Simulation summary

compound & space group & system & method & remark & result \\
\hline
AgLi & Pm$\bar{3}$m & lattice parameters set to AgMg values & DFT (PBEsol) & doubtful & average Fermi velocity 9.033 10⁵ m/s \\
SrCO$_3$ (strontium carbonate) & Pnma & - & DFT (PBE) & - & conduction-band effective mass 0.63 m_0 \\